r2SCAN gives KLiSi2O5 [P21] a formation energy of -2.80 eV per atom.
r2SCAN gives NbO₈W₃ [P1, triclinic] (remark: the magnetic order is undecided) a maximum local magnetic moment of 0.16 Bohr magnetons, a volume magnetization μ0M of 0.00 T, a magnitude of the spin polarization at the Fermi level of 0.0 % and a min(E_non-FM) − EFM of -3 meV per magnetic atom.
r²SCAN+rVV10 gives H₂O₂Pb [P2₁, monoclinic] a cell volume per atom of 11.8 Å^3/atom.
r2SCAN predicts that BeF₆Th [I4̄, tetragonal] has a magnetic moment per atom of 0.00 Bohr magnetons per atom.